Computed values

Calculations on Ba₂LaNpO₆ in P2₁/c with r²SCAN+U yield a n(Ba 5p) per atom summed over filled states of 5.9, an occupied Ba 5p band center relative to the valence band maximum of -12.13 eV, a n(La 5d) per atom summed over filled states of 1.2, an occupied La 5d band center relative to the valence band maximum of -3.37 eV, a n(La 4f) per atom summed over filled states of 0.3 and an occupied La 4f band center relative to the valence band maximum of -2.46 eV. With r²SCAN, we obtain for ScZrCoRh in F-43m a cell volume per atom of 16.8 Å^3/atom. With r²SCAN, we obtain for Zr23S32 in P1 a partial DOS of Zr 4d states at E_F per eV and Zr atom of 0.57 and a partial DOS of S 3p states at E_F per eV and S atom of 0.066. With r²SCAN, we obtain for SrRuF5 in C2/c a formation enthalpy of -2.86 eV per atom.